| Compound | Case | Method | Remark | Minimum O–As interatomic distance in charge state +2 [Å] |
|---|---|---|---|---|
| monoclinic arsenic selenide | interstitial O (O_i) | r2SCAN+rVV10 | the guest may have taken a host atom's site | 1.82 |